PBE+D3 predicts that trigonal ordered AlP0.5As0.5 (11-20) in P3m1 (slab thickness = 11.9 Å) has a computed band gap Eg of 1.65 eV.